DFT results

| formula | space group | case | functional | remark | outward displacement from the ideal bulk position [Å] | lateral displacement relative to the bulk-terminated position [Å] | partial charge from Bader analysis [e] | d_min(Ru-Al) [Å] | site-resolved magnetic moment [μ_B] |
|---|---|---|---|---|---|---|---|---|---|
| Ru-Al compound RuAl | Pm-3m | (210) face, Ru atom 1.08 Å below the topmost atom on the Ru-terminated side of a relaxed 16.0 Å thick (1×1) slab, other side Al-terminated, cleaved between planes 0.67 Å apart | r²SCAN | r2SCAN probably overstates the clean faces' magnetism | 0.08 | 0.13 | -1.43 | 2.583 | 0.72 |